Simulation summary

Within DD-PBE0 on HSE06 geometries, a Na$_{\mathrm{C}}$ center in C [Fd$\bar{3}$m] (charge 0, spin 3/2, about Td symmetry, nucleus: C with 4 C at 1.48 to 1.55 Å, 1.48 Å from the atom with the most spin, mean of 12 alike) is found to have an isotropic ¹³C hyperfine coupling a of -6.84 MHz, an axial ¹³C hyperfine coupling b (A∥ = a + 2b) of 0.54 MHz and a net spin on the atom (in its Voronoi cell) of 0.000 electrons.
P on Si's site next to interstitial F in 4H-SiC [P63mc] (4H polytype, charge +1, spin 1/2, on the quasi-cubic site of Si, about C1 symmetry, nucleus: C with 1 P at 1.80 Å and 3 Si at 1.89 to 1.93 Å, 2.65 Å from the atom with the most spin) was studied in HSE (remark: this charge is never the stable one), where its isotropic ¹³C hyperfine coupling a equals 15.6 MHz, its axial ¹³C hyperfine coupling b (A∥ = a + 2b) equals 2.88 MHz, its net spin on the atom (in its Voronoi cell) equals 0.024 electrons, its net s spin on the atom (in its PAW sphere) equals 0.002 electrons and its net p spin on the atom (in its PAW sphere) equals 0.012 electrons.